Calculated properties

## Ni₃IrGe₂ (Pmc2₁), neutral Ge monovacancy (V_Ge) (next to 4 Ir and 5 Ni), 24-atom cell
DFT-PBEsol results
mean density of states in a window of roughly ±0.4 eV centred on E_F: 0.704 states/eV per atom

## CrNaK₂F₆ (Fm3̄m), (110) facet, 11.7 Å film
DFT (LDA) results
remark: doubtful: it includes the strain energy of another functional's geometry
surface formation energy: 0.58 J/m²

## Ge4Si11C (Cm), neutral H interstitial, 32-atom cell
DFT-PBEsol results
mean density of states in a window of roughly ±0.4 eV centred on E_F: 0.095 states/eV per atom

## PdNaPS₄ (Fmmm), neutral interstitial Pd (Pdᵢ), 28-atom cell, from the pure elements
WC results
remark: doubtful: it includes the strain energy of another functional's geometry
E_form: 0.96 eV